DFT results

Nb$_2$Se$_5$ in C2/m | hybrid DFT (HSE06) (remark: doubtful: it includes the strain energy of another functional's geometry) | E$_{form}$ -0.50 eV atom⁻¹
NaNb3O8 in C2/c | DFT (r2SCAN) | softest optical mode frequency at q = 0 (negative if unstable) 72.53 1/cm